Simulation summary

[PBEsol] NbW [Cmmm], at 5 GPa: V/N = 16.1 Å³ per atom
[PBEsol] SrLaCuGa [F-43m]: electronic DOS in a window of about ±0.2 eV centered on the Fermi energy = 0.687 states/eV per atom, Fermi-surface average of vF = 4.482 10⁵ m/s, Hill-averaged shear modulus GH = 23.43 GPa, E_VRH = 60.32 GPa, elastic stiffness coefficient c11 = 71.21 GPa, elastic stiffness coefficient c12 = 35.16 GPa
[r2SCAN] Cs2PdBr3Cl [Amm2]: frequency of the lowest Γ-point optical mode (negative values denote imaginary frequencies) = 50.92 1/cm
[MACE-MPA-0 (machine-learned potential)] Y2LuAlO [P4/mmm], 5 GPa: V/N = 19.9 Å³ per atom